Simulation summary

When Ba6AuZn5 (space group Cmmm) is calculated with r²SCAN, the L* (CIELAB colour) is 79, the CIELAB a* (+ red, − green) is -5, the yellowness (b*) is -6 and the C* value in CIELAB color space is 8.

When Ba2Cu2AsP (space group P-6m2) is calculated with r²SCAN, the L* (CIELAB colour) is 71, the CIELAB a* (+ red, − green) is -1, the yellowness (b*) is 5 and the C* value in CIELAB color space is 5.

When Ca2Pd3ZnAl4 (space group P-4m2) is calculated with r²SCAN, the L* (CIELAB colour) is 88, the CIELAB a* (+ red, − green) is -3, the yellowness (b*) is 6 and the C* value in CIELAB color space is 7.

We ran r2SCAN+rVV10 on the Ba-Ag-Ga compound Ba2AgGa (space group R3m) and found that its L* (CIELAB colour) is 82, its CIELAB a* (+ red, − green) is -2, its yellowness (b*) is 13 and its C* value in CIELAB color space is 14.

We ran r2SCAN+rVV10 on Y2MnFeCl2 (space group P3m1) and found that its L* (CIELAB colour) is 66, its CIELAB a* (+ red, − green) is -4, its yellowness (b*) is 4 and its C* value in CIELAB color space is 6.

When the Ca-Au-Ga compound Ca3Au4Ga4 (space group Immm) is calculated with r²SCAN, the L* (CIELAB colour) is 80, the CIELAB a* (+ red, − green) is 1, the yellowness (b*) is 5 and the C* value in CIELAB color space is 5.

When the La-Ir-Al compound La2IrAl8 (space group P4/mmm) is calculated with r²SCAN, the L* (CIELAB colour) is 82, the CIELAB a* (+ red, − green) is -2, the yellowness (b*) is 1 and the C* value in CIELAB color space is 3.

When the Th-Ag compound ThAg2 (space group P6/mmm) is calculated with r²SCAN, the L* (CIELAB colour) is 85, the CIELAB a* (+ red, − green) is -1, the yellowness (b*) is 11 and the C* value in CIELAB color space is 11.

When YbRh2SiP (space group I4mm) is calculated with r²SCAN, the L* (CIELAB colour) is 75, the CIELAB a* (+ red, − green) is 1, the yellowness (b*) is 7 and the C* value in CIELAB color space is 7.

When DyMnGe (dysprosium manganese germanide) (space group Pnma) is calculated with r²SCAN, the L* (CIELAB colour) is 73, the CIELAB a* (+ red, − green) is -2, the yellowness (b*) is -3 and the C* value in CIELAB color space is 3.

We ran r²SCAN on the Ca-Mg-Au-Zn compound Ca2MgAu9Zn2 (space group C222) and found that its L* (CIELAB colour) is 87, its CIELAB a* (+ red, − green) is -3, its yellowness (b*) is 6 and its C* value in CIELAB color space is 7.

We ran r²SCAN on the Pd-Cu-Au compound Pd2CuAu2 (space group C2/m) and found that its L* (CIELAB colour) is 81, its CIELAB a* (+ red, − green) is 1, its yellowness (b*) is 6 and its C* value in CIELAB color space is 6.

When ScNi2Zn2 (space group C2/m) is calculated with r²SCAN, the L* (CIELAB colour) is 78, the CIELAB a* (+ red, − green) is 0.00, the yellowness (b*) is 3 and the C* value in CIELAB color space is 3.

When the Nb-Mn-Al compound NbMn2Al5 (space group I4/mmm) is calculated with r²SCAN, the L* (CIELAB colour) is 77, the CIELAB a* (+ red, − green) is 1, the yellowness (b*) is 1 and the C* value in CIELAB color space is 2.

When the Ca-Mg-Ir compound CaMgIr4 (space group F-43m) is calculated with r²SCAN, the L* (CIELAB colour) is 86, the CIELAB a* (+ red, − green) is 5, the yellowness (b*) is -5 and the C* value in CIELAB color space is 8.

When the Sc-Ru-Pd compound Sc3Ru2Pd (space group P4/mmm) is calculated with r²SCAN, the L* (CIELAB colour) is 72, the CIELAB a* (+ red, − green) is 8, the yellowness (b*) is 3 and the C* value in CIELAB color space is 8.

When the Mg-Pt-Al compound MgPt6Al5 (space group C2/m) is calculated with r²SCAN, the L* (CIELAB colour) is 80, the CIELAB a* (+ red, − green) is -2, the yellowness (b*) is 5 and the C* value in CIELAB color space is 5.

When the Hf-Cu-Au compound HfCu2Au8 (space group C2/m) is calculated with r²SCAN, the L* (CIELAB colour) is 81, the CIELAB a* (+ red, − green) is 4, the yellowness (b*) is 3 and the C* value in CIELAB color space is 5.

When La2CoGaC (lanthanum cobalt gallium carbide) (space group P4/mmm) is calculated with r²SCAN, the L* (CIELAB colour) is 79, the CIELAB a* (+ red, − green) is 3, the yellowness (b*) is 4 and the C* value in CIELAB color space is 5.

When Y3RuAl3 (space group C2/m) is calculated with r²SCAN, the L* (CIELAB colour) is 77, the CIELAB a* (+ red, − green) is 0.00, the yellowness (b*) is 2 and the C* value in CIELAB color space is 2.

When the Sc-Zr compound ScZr (space group C2/m) is calculated with r²SCAN, the L* (CIELAB colour) is 81, the CIELAB a* (+ red, − green) is 0.00, the yellowness (b*) is 0.00 and the C* value in CIELAB color space is 0.00.

We ran r2SCAN+rVV10 on Y6GeSb2Se3 (space group C2/m) and found that its L* (CIELAB colour) is 63, its CIELAB a* (+ red, − green) is 2, its yellowness (b*) is -3 and its C* value in CIELAB color space is 4.

When breithauptite (nickel antimonide) (space group P6_3/mmc) is calculated with r²SCAN, the L* (CIELAB colour) is 79, the CIELAB a* (+ red, − green) is -1, the yellowness (b*) is 20 and the C* value in CIELAB color space is 20.

We ran r²SCAN on Hf4InGeC2 (space group P-6m2) and found that its L* (CIELAB colour) is 76, its CIELAB a* (+ red, − green) is 1, its yellowness (b*) is 4 and its C* value in CIELAB color space is 5.